{"formula": "In3Ga2P2As3", "sg": "Imm2, No. 44", "xc": "PBE+D3(BJ)", "enthalpy of mixing ΔH_mix from the Imm2 end members Ga5P2As3 and In5P2As3 [meV atom⁻¹]": 21.16}